Calculated properties

Compound & System & Method & Remark & BDE(0 K) [eV] \\
\hline
gas-phase dissociation AsMe2(OiPr) → AsMe(OiPr) + CH3 & - & r2SCAN-D4//ωB97X-D3(BJ) & not checked against measurements & 2.44 \\
the gas-phase dissociation NbCl5(PMe3) → NbCl4(PMe3) + Cl & - & r2SCAN-D4//ωB97X-D3(BJ) & not checked against measurements & 3.17 \\
gas-phase dissociation RhCp(vtms) → Rh(vtms) + Cp & vtms: vinyltrimethylsilane & B2GP-PLYP-D3(BJ)//ωB97X-D3(BJ) & not checked against measurements & 3.91 \\
gas-phase dissociation As(NH2)(NHtBu)2 → As(NHtBu)2 + NH2 & - & ωB97M-V//ωB97X-D3(BJ) & not checked against measurements & 2.97 \\
the gas-phase dissociation PGMEA → CH3OCH2CH(O)CH3 + CH3CO & parent molecule: 1-methoxy-2-propyl acetate & CCSD(T)//ωB97X-D3(BJ) & not checked against measurements & 4.31 \\
the gas-phase dissociation Fe(CO)3(PF3) → Fe(CO)2(PF3) + CO & - & PBE0-D3(BJ)//ωB97X-D3(BJ) & not checked against measurements; the double hybrid and the other functionals disagree; a ground state's spin is unsure & 1.58 \\
gas-phase dissociation SeH(NHtBu) → SeH + NHtBu & - & ωB97M-V//ωB97X-D3(BJ) & not checked against measurements & 2.21 \\
the gas-phase dissociation ZrCl2(OMe)2 → ZrCl(OMe)2 + Cl & - & CCSD(T)//ωB97X-D3(BJ) & not checked against measurements & 5.09 \\
gas-phase dissociation GeMe2(iPr) → GeMe2 + iPr & - & CCSD(T)//ωB97X-D3(BJ) & not checked against measurements; a structure keeps a stray imaginary mode & 1.83 \\
the gas-phase dissociation ScH(iPr)2 → Sc(iPr)2 + H & - & CCSD(T)//ωB97X-D3(BJ) & not checked against measurements & 3.31 \\
gas-phase dissociation VHEt3 → VHEt2 + C2H5 & - & ωB97M-V//ωB97X-D3(BJ) & not checked against measurements & 1.72 \\
gas-phase dissociation Pt(CO)3(CNMe) → Pt(CO)3 + CNMe & CNMe: methyl isocyanide & ωB97M-V//ωB97X-D3(BJ) & not checked against measurements & 0.78 \\
gas-phase dissociation Co(C2Me2)(CO)2(NO) → Co(CO)2(NO) + MeC≡CMe & C2Me2: 2-butyne & r2SCAN-D4//ωB97X-D3(BJ) & not checked against measurements & 1.26 \\
gas-phase dissociation BMe2(tBu) → BMe2 + tBu & - & r2SCAN-D4//ωB97X-D3(BJ) & not checked against measurements & 3.53 \\
the gas-phase dissociation Mg(tBu)2 → Mg(tBu) + tBu & - & ωB97M-V//ωB97X-D3(BJ) & not checked against measurements & 1.96 \\
gas-phase dissociation Hf(NMe2)3(SMe) → Hf(NMe2)2(SMe) + NMe2 & - & PBE0-D3(BJ)//ωB97X-D3(BJ) & not checked against measurements & 4.05 \\
gas-phase dissociation SbMe2Ph → SbMe2 + Ph & - & B2GP-PLYP-D3(BJ)//ωB97X-D3(BJ) & not checked against measurements & 3.02 \\
the gas-phase dissociation AsCl2(NiPr2) → AsCl(NiPr2) + Cl & - & r2SCAN-D4//ωB97X-D3(BJ) & not checked against measurements & 3.31 \\
gas-phase dissociation SiF3(StBu) → SiF2(StBu) + F & - & CCSD(T)//ωB97X-D3(BJ) & not checked against measurements & 6.94 \\
reaction Cr(CO)₄(OH₂)(g) → Cr(CO)₃(OH₂)(g) + CO(g) & - & PBE0-D3(BJ)//ωB97X-D3(BJ) & not checked against measurements & 1.66 \\
gas-phase dissociation LaCl3(NCMe) → LaCl3 + MeCN & NCMe: acetonitrile & CCSD(T)//ωB97X-D3(BJ) & not checked against measurements & 1.15 \\
gas-phase dissociation La(NEtMe)2(OH) → La(NEtMe)2 + OH & - & B2GP-PLYP-D3(BJ)//ωB97X-D3(BJ) & not checked against measurements & 5.23 \\
the gas-phase dissociation Cu(dmae)2 → Cu(dmae) + dmae & dmae: 2-dimethylaminoethoxo & PBE0-D3(BJ)//ωB97X-D3(BJ) & not checked against measurements & 3.59 \\
gas-phase dissociation PdCl2(cod) → PdCl(cod) + Cl & cod: 1,5-cyclooctadiene & ωB97M-V//ωB97X-D3(BJ) & not checked against measurements & 2.82 \\
the gas-phase dissociation SePhCl → SeCl + Ph & - & r2SCAN-D4//ωB97X-D3(BJ) & not checked against measurements & 2.91 \\
reaction Te(CF₃)₂(g) → Te(CF₃)(g) + CF₃(g) & - & CCSD(T)//ωB97X-D3(BJ) & not checked against measurements & 2.15 \\
gas-phase dissociation NbPhF4 → NbPhF3 + F & - & PBE0-D3(BJ)//ωB97X-D3(BJ) & not checked against measurements & 5.24 \\
the gas-phase dissociation MoCpH(CO) → MoCp(CO) + H & - & CCSD(T)//ωB97X-D3(BJ) & not checked against measurements; some of this molecule's thresholds have a large triples correction; a ground state's spin is unsure & 2.78 \\
gas-phase dissociation MnCp(CO)2(PF3) → MnCp(CO)2 + PF3 & - & r2SCAN-D4//ωB97X-D3(BJ) & not checked against measurements; the double hybrid and the other functionals disagree; a ground state's spin is unsure & 2.27 \\
the gas-phase dissociation TiCl3(Me-amd) → TiCl2(Me-amd) + Cl & Me-amd: N,N'-dimethylacetamidinato & PBE0-D3(BJ)//ωB97X-D3(BJ) & not checked against measurements & 3.32 \\
gas-phase dissociation Mg(EtCp)(OH) → Mg(EtCp) + OH & - & B2GP-PLYP-D3(BJ)//ωB97X-D3(BJ) & not checked against measurements & 4.65 \\
the gas-phase dissociation BMe2(NC4H8) → BMe2 + NC4H8 & ligand: pyrrolidino & ωB97M-V//ωB97X-D3(BJ) & not checked against measurements & 5.36 \\